Simulation summary

| Formula | Symmetry | Functional | Remark | Formation energy [eV per atom] |
|---|---|---|---|---|
| InAl₄P₅ | R3m, no. 160 | DFT-PBEsol | - | -0.48 |
| HfSiCN | R3m, no. 160 | DFT-PBEsol | - | -0.58 |
| AgFeMo2O8 | P2/c | PBE+U | - | -1.75 |
| Cs₂SeBrF₆ | Fm3̄m, no. 225 | DFT-PBEsol | - | -1.97 |
| PbGe₃SSe₃ | R3m, no. 160 | DFT-r2SCAN | doubtful: it includes the strain energy of another functional's geometry | -0.26 |
| Ti₂Fe₄PbC | R3̄m, no. 166 | PET-OMat-S (machine-learned potential) | - | 0.31 |
| Ge₂ZnO₃ | C2/m, no. 12 | DFT (LDA) | - | -1.33 |
| InGa₃Te₄ | P3m1, no. 156 | r2SCAN+D3(BJ) | - | -0.41 |